Computed values

r²SCAN+rVV10 with HSE06 band edges gives SrZn<sub>2</sub>As<sub>2</sub>(10-11) with a Pt<sub>2</sub>Si(112) overlayer (remark: this method failed a lab check: a barrier's change between two metals on one substrate) a φ<sub>Bn</sub> of 0.784 eV and a φ<sub>Bp</sub> of 0.303 eV.
r²SCAN+rVV10 with HSE06 band edges gives AgGaS<sub>2</sub>(110) with a Cu(111) overlayer, coincidence cell 4 (remark: this method failed a lab check: a barrier's change between two metals on one substrate) a φ<sub>Bn</sub> of 0.654 eV and a φ<sub>Bp</sub> of 1.62 eV.
r²SCAN+rVV10 with HSE06 band edges gives Pm-3m Sc3InN(110) on Pm-3m LaAlO3(110) (remark: this method failed a lab check: a barrier's change between two metals on one substrate) a φ<sub>Bn</sub> of 0.336 eV and a φ<sub>Bp</sub> of 4.53 eV.
r²SCAN+rVV10 with HSE06 band edges predicts that RbF(100) with a TiSi<sub>2</sub>(010) (Cmcm) overlayer (remark: this method failed a lab check: a barrier's change between two metals on one substrate) has a φ<sub>Bn</sub> of 2.12 eV and a φ<sub>Bp</sub> of 5.62 eV.
r²SCAN+rVV10 with HSE06 band edges gives P63/mmc Cr2AlC(0001) on I4/mmm Rb2HgO2(110) (remark: this method failed a lab check: a barrier's change between two metals on one substrate) a φ<sub>Bn</sub> of 0.288 eV and a φ<sub>Bp</sub> of 3.10 eV.
r²SCAN+rVV10 with HSE06 band edges gives Cmcm V2B3(010) on I4/mmm Sr3Ti2O7(001) (remark: this method failed a lab check: a barrier's change between two metals on one substrate) a φ<sub>Bn</sub> of 0.0162 eV and a φ<sub>Bp</sub> of 3.44 eV.
r²SCAN+rVV10 with HSE06 band edges gives BaO(100) with an Al(100) overlayer (remark: this method failed a lab check: a barrier's change between two metals on one substrate) a φ<sub>Bn</sub> of -0.000411 eV and a φ<sub>Bp</sub> of 3.23 eV.
r²SCAN+rVV10 with HSE06 band edges gives monolayer GeS on Al(111) (remark: this method failed a lab check: a barrier's change between two contacts, against spectra) a φ<sub>Bn</sub> of 0.890 eV and a φ<sub>Bp</sub> of 1.51 eV.
r²SCAN+rVV10 with HSE06 band edges gives P42/mnm TaO2(100) on F-43m ZnSe(110) (remark: this method failed a lab check: a barrier's change between two metals on one substrate) a φ<sub>Bn</sub> of 0.930 eV and a φ<sub>Bp</sub> of 1.41 eV.
r²SCAN+rVV10 with HSE06 band edges predicts that RbLuO<sub>2</sub>(10-14) with an Au(111) overlayer, coincidence cell 2 (remark: this method failed a lab check: a barrier's change between two metals on one substrate) has a φ<sub>Bn</sub> of 3.29 eV and a φ<sub>Bp</sub> of 1.88 eV.
r²SCAN+rVV10 with HSE06 band edges predicts that Fd-3m ZrMo2(110) on F-43m InP(110) (remark: this method failed a lab check: a barrier's change between two metals on one substrate) has a φ<sub>Bn</sub> of 0.402 eV and a φ<sub>Bp</sub> of 0.980 eV.
r²SCAN+rVV10 with HSE06 band edges predicts that Re(0001) on Zr-ended SrZrO3(101) (orthorhombic perovskite structure) has a φ<sub>Bn</sub> of 1.98 eV.
r²SCAN+rVV10 with HSE06 band edges gives BaZnOS(010) with a Mo(100) overlayer (remark: this method failed a lab check: a barrier's change between two metals on one substrate) a φ<sub>Bn</sub> of 0.552 eV and a φ<sub>Bp</sub> of 2.83 eV.
r²SCAN+rVV10 with HSE06 band edges predicts that Fm-3m ScS(100) on P212121 BaSiO3(001) (remark: this method failed a lab check: a barrier's change between two metals on one substrate) has a φ<sub>Bn</sub> of 1.12 eV and a φ<sub>Bp</sub> of 5.34 eV.
r²SCAN+rVV10 with HSE06 band edges gives tetragonal GeO<sub>2</sub>(100) with a Pd(111) overlayer (remark: this method failed a lab check: a barrier's change between two metals on one substrate) a φ<sub>Bn</sub> of 0.367 eV and a φ<sub>Bp</sub> of 3.38 eV.
r²SCAN+rVV10 with HSE06 band edges predicts that I4/mmm Pt2Si(101) on Ibam Ba2ZnBi2(110) (remark: this method failed a lab check: a barrier's change between two metals on one substrate) has a φ<sub>Bn</sub> of 0.199 eV and a φ<sub>Bp</sub> of -0.167 eV.
r²SCAN with HSE06 band edges gives the Er<sub>3</sub>Si<sub>5</sub>/Ge(110) interface (remark: 4f levels left out) a φ<sub>Bn</sub> of 0.590 eV and a φ<sub>Bp</sub> of 0.0628 eV.
r²SCAN+rVV10 with HSE06 band edges predicts that GaF<sub>3</sub>(01-12) with a TbHg(110) overlayer (remark: this method failed a lab check: a barrier's change between two metals on one substrate; 4f levels left out) has a φ<sub>Bn</sub> of 1.86 eV and a φ<sub>Bp</sub> of 5.91 eV.
r²SCAN+rVV10 with HSE06 band edges gives P-3m1 TiSe2(0001) on P212121 ZnO2H2(010) (remark: this method failed a lab check: a barrier's change between two metals on one substrate) a φ<sub>Bn</sub> of 3.01 eV and a φ<sub>Bp</sub> of 1.91 eV.
r²SCAN+rVV10 with HSE06 band edges gives MgTi<sub>2</sub>O<sub>5</sub>(001) with a RhSi(100) overlayer (remark: this method failed a lab check: a barrier's change between two metals on one substrate) a φ<sub>Bn</sub> of 0.610 eV and a φ<sub>Bp</sub> of 3.84 eV.
r²SCAN+rVV10 with HSE06 band edges predicts that SrTe(100) with a V<sub>2</sub>C(111) overlayer (remark: this method failed a lab check: a barrier's change between two metals on one substrate) has a φ<sub>Bn</sub> of 0.528 eV and a φ<sub>Bp</sub> of 1.67 eV.
r²SCAN+rVV10 with HSE06 band edges gives the PtTe–single-layer antimonene interface (remark: this method failed a lab check: a barrier's change between two contacts, against spectra) a φ<sub>Bn</sub> of 1.09 eV and a φ<sub>Bp</sub> of 0.376 eV.
r²SCAN+rVV10 with HSE06 band edges gives La<sub>2</sub>Sn<sub>2</sub>O<sub>7</sub>(100) with a Cu(100) overlayer (remark: this method failed a lab check: a barrier's change between two metals on one substrate) a φ<sub>Bn</sub> of 2.57 eV and a φ<sub>Bp</sub> of 1.88 eV.
r²SCAN+rVV10 with HSE06 band edges predicts that Fm-3m ZrB12(111) on C2/c ZnSiO3(100) (remark: this method failed a lab check: a barrier's change between two metals on one substrate) has a φ<sub>Bn</sub> of 1.45 eV and a φ<sub>Bp</sub> of 4.10 eV.
r²SCAN+rVV10 with HSE06 band edges gives I4/mmm Hf3Te2(001) on F-43m GaP(110) (remark: this method failed a lab check: a barrier's change between two metals on one substrate) a φ<sub>Bn</sub> of 1.08 eV and a φ<sub>Bp</sub> of 1.13 eV.
As measured, Al on GaSb has a Schottky barrier for electrons of 0.6 eV (300 K, n-type, highest reported value). r²SCAN with HSE06 band edges gives Al on GaSb(110) (remark: this method failed a lab check: a barrier's change between two contacts on one III–V crystal; this method failed a lab check: a barrier's change between two nitrides or other such compounds on Si or Ge) a φ<sub>Bn</sub> of 0.383 eV and a φ<sub>Bp</sub> of 0.155 eV.
r²SCAN+rVV10 with HSE06 band edges gives MgF<sub>2</sub>(100) with a TiC(100) overlayer (remark: this method failed a lab check: a barrier's change between two metals on one substrate) a φ<sub>Bn</sub> of 3.47 eV and a φ<sub>Bp</sub> of 6.16 eV.
r²SCAN+rVV10 with HSE06 band edges gives I4/mcm W5Si3(110) on Fd-3m Si(111) (remark: this method failed a lab check: a barrier's change between two metals on one substrate) a φ<sub>Bn</sub> of 0.446 eV and a φ<sub>Bp</sub> of 0.670 eV.
r²SCAN+rVV10 with HSE06 band edges predicts that BeAl<sub>2</sub>O<sub>4</sub>(100) with a TaC(100) overlayer (remark: this method failed a lab check: a barrier's change between two metals on one substrate) has a φ<sub>Bn</sub> of 4.72 eV and a φ<sub>Bp</sub> of 3.68 eV.
r²SCAN+rVV10 with HSE06 band edges gives CdZnTe<sub>2</sub>(100) [zincblende (110)] with a monoclinic MoO<sub>2</sub>(100) overlayer (remark: this method failed a lab check: a barrier's change between two metals on one substrate) a φ<sub>Bn</sub> of 0.508 eV and a φ<sub>Bp</sub> of 1.02 eV.
r²SCAN+rVV10 with HSE06 band edges predicts that GeSe(100) with a Ni<sub>3</sub>Ge(110) overlayer (remark: this method failed a lab check: a barrier's change between two metals on one substrate) has a φ<sub>Bn</sub> of 0.343 eV and a φ<sub>Bp</sub> of 0.989 eV.
r²SCAN+rVV10 with HSE06 band edges predicts that Na<sub>3</sub>As(0001) with an Au(111) overlayer (remark: this method failed a lab check: a barrier's change between two metals on one substrate) has a φ<sub>Bn</sub> of 0.338 eV and a φ<sub>Bp</sub> of 0.378 eV.